At the r²SCAN+rVV10 level, the reaction H2(g) → H* + H* (dissociative adsorption) at the two atoms of one dimer (bare As and bare As) on clean GaAs(001)-c(4×4)β surface (the block's central dimer, A$_{cell}$ = 1.28 nm²) (remark: this method missed its lab check on barriers) shows an activation barrier (from the adsorbed state) of 2.12 eV, a transition-state energy (relative to the separated reactants) of 2.09 eV and an overall barrier (largest rise from any state to a later one) of 2.12 eV.